Calculated properties

Ba2LaTaO6 (space group C2/m), Sc substituting for Ta, 1 in 4 by optB88-vdW (remark: doubtful: it includes the strain energy of another functional's geometry) -> substitution energy 4.00 eV
Ni2PtZr2 (space group P4/mbm, no. 127), Pd substituting for Pt, 1 in 6 by HSE06 hybrid DFT -> substitution energy 0.74 eV
IrNi3Sn4Sr2 (space group P-4m2, no. 115), Co substituting for Ni (4-fold site), 1 in 12 by BEEF-vdW (remark: doubtful: it includes the strain energy of another functional's geometry) -> substitution energy 0.51 eV
ordered CaGa0.5Al0.5 (space group Cmcm, no. 63), In substituting for Al, 1 in 8 by r2SCAN meta-GGA -> substitution energy -0.27 eV